AlNi [Pm-3m], under uniaxial strain perpendicular to (100), in-plane lattice parameters fixed
functional: r2SCAN
remark: run without spin, though a magnetic state lies lower at the highest stress; past the first instability in r2SCAN
stored elastic energy at 57% elongation: 1077.6 meV atom⁻¹
stored elastic energy at 60% elongation: 1155.3 meV atom⁻¹
stored elastic energy at 63% elongation: 1232.8 meV atom⁻¹
stored elastic energy at 66% elongation: 1309.5 meV atom⁻¹

Sr2Cu2O5 [Pbam], r2SCAN structure, axes c < a < b
functional: PBEsol + Boltzmann transport with a constant mean free path
remark: the same calculation in r2SCAN missed its lab check; it has a gap, or nearly one, in some functional, so may be no metal; the mean Hall coefficient's sign depends on the scattering that is assumed; so anisotropic that a polycrystal's value can lie far from the mean
initial slope dρ_H/dB of the ordinary Hall resistivity for B ∥ a at 295 K (negative if electron-like): 0.616 ×10⁻¹⁰ m³/C
weak-field ordinary Hall coefficient at 295 K with the magnetic field along the b axis: 1.45 ×10⁻¹⁰ m³/C
low-field ordinary Hall coefficient R_H at 295 K for B ∥ c: 33.8 ×10⁻¹⁰ m³/C
ordinary Hall coefficient R_0 in the weak-field limit at 295 K, averaged over directions (negative for electron-like carriers): 11.9 ×10⁻¹⁰ m³/C

otherwise H-terminated Si(001)-(2×1), reaction Si2H5* + H* → SiH2* + SiH4(g) (elimination from an adsorbed fragment; the group's SiH3 leaves with the other site's H) at neighbouring atoms of two dimers in one row (Ge-Si2H5 and Ge-H), 2.36 nm² slab cell
functional: transition-state theory on RPBE//r2SCAN+rVV10
remark: not checked against measurements
log10(k/s⁻¹) at 400 °C: -3.8
log10(k/s⁻¹) at 600 °C: 0.2
log10(k/s⁻¹) at 800 °C: 2.8
log10(k/s⁻¹) at 1000 °C: 4.5

methylated amorphous SiO2 as a model for SiOCH, with 2.8 Si–CH3 nm⁻² and 1.4 OH nm⁻², reaction C2H3O2* + H2O → AcOH + OH* at a full inhibitor layer of acetic acid (bound by AcOH + OH* → C2H3O2* + H2O; 0.7 per nm²), lateral cell area: 1.45 nm²
functional: HSE06-D3(BJ)//r2SCAN+rVV10
remark: r2SCAN+rVV10 missed its lab check on layers' densities and losses; one patch of a glass that a learned potential made; the slab may have a lower form
activation energy E_a referenced to the adsorbed state: 0.53 eV
ΔE_TS (vs. separated reactants): 0.03 eV
reaction energy to the adsorbed products, relative to the separated reactants: -0.48 eV
overall reaction energy, separated reactants to separated products: -0.01 eV
gaseous product desorption energy: 0.47 eV

OsSi [Pm-3m], Os_Si-V_Si pair
functional: RPBE
remark: the same calculation in r2SCAN missed its lab check on diffusion in compounds; uses lower magnetic states in which it wasn't relaxed
effective energy of formation of the defect at 300 °C, stoichiometric crystal: 4.51 eV

amorphous InGaZnO_x (In/Ga/Zn molar ratio 10/1/1), O atom (bonded to 3 In and 1 Ga; 3.03 Å from the defect) at interstitial H (charge -1; as H on metal; nearest metals In at 1.9 Å, In at 2.2 Å, In at 2.6 Å, In at 3.2 Å and In at 3.3 Å)
functional: HSE06 on r2SCAN geometries
remark: such values missed their lab check; a learned potential made the glass; usually not the lowest form at this charge; the sign means little, as η is near 1
¹⁷O quadrupole coupling C_Q (eQV_zz/h): 2.50 MHz

InGaZnO4 in the amorphous state, O atom (neighbours Ga at 1.98 Å (which has 5 O), Zn at 2.01 Å (4 O), In at 2.11 Å (5 O), In at 2.53 Å (6 O); 2.36 Å from the defect) at interstitial H (charge 0; as H on metal; nearest metals Zn at 1.7 Å, Ga at 2.4 Å, In at 2.7 Å, Zn at 2.8 Å and Ga at 2.9 Å)
functional: r2SCAN
remark: a learned potential made the glass; the structure isn't a minimum in HSE06; this form is never the stable one in HSE06
s-projected atomic spin population (PAW sphere): 0.008 electrons
p-orbital spin population in the atom's PAW sphere: 0.146 electrons

Re grown pseudomorphically on Hf(0001), coverage of 1 monolayer
functional: r2SCAN+rVV10
remark: the slab's magnetism may be an artefact
E_vac − E_F: 4.44 eV
closest film–substrate contact to Hf, first film layer: 2.60 angstrom
magnitude of the Hirshfeld spin population N↑ − N↓ per atom in the top layer: 0.00 Bohr magnetons
d-band center of the top layer relative to the Fermi level: 0.07 eV

diamond cubic Si [Fd-3m], Al on Si's site next to Au on Si's site, charge +1, spin 1/2, about Cs symmetry, nucleus: Si with 3 Si at 2.34 to 2.36 Å and 1 Au at 2.42 Å, with the most spin
functional: DD-PBE0 on HSE06 geometries
N↑ − N↓ in the atom's Voronoi cell: 0.181 electrons

elementary step SiH2CH3* → SiHCH3* + H* on the Si-terminated (210) surface of TiSi (cell with b < c < a)
functional: r2SCAN+rVV10//rev-vdW-DF2
remark: the same calculation in rev-vdW-DF2 missed its lab check
activation barrier relative to the adsorbed reactant: 0.30 eV

an extra Bi atom in amorphous SiO2, charge +3, Fermi level at mid-gap, mean over cells' lowest sites
functional: DD-PBE0 on r2SCAN geometries
remark: not checked against measurements; a learned potential made the glass
solution energy relative to a free Bi atom: 3.49 eV

gas-phase dissociative ionization e⁻ + SbH2(OiPr) → SbH(OiPr) + H⁺ + 2 e⁻
functional: CCSD(T)//ωB97X-D3(BJ)
remark: not checked against measurements
thermodynamic threshold (T = 0 K): 16.32 eV